First-principles data

DFT-PBEsol predicts that neutral interstitial B in MnS (No. 166) (28-atom cell, Mn-rich) has a defect formation energy of 2.24 eV.